low-density amorphous InGaZnO$_4$ (5.53 g/cm³), O atom (bonded to 1 In, 1 Ga and 2 Zn; 3.54 Å from the defect) at interstitial H (charge -1; as a hydroxyl; nearest metals Zn at 2.6 Å, In at 2.8 Å, Ga at 2.9 Å, Ga at 2.9 Å and In at 3.1 Å)
functional: HSE06 on r2SCAN geometries
remark: such values missed their lab check; a learned potential made the glass; it may ionize in a larger cell; metals trap two of the electrons, and in HSE06 such forms are almost never as stable as charge +1
¹⁷O NMR quadrupolar coupling parameter C_Q: 3.51 MHz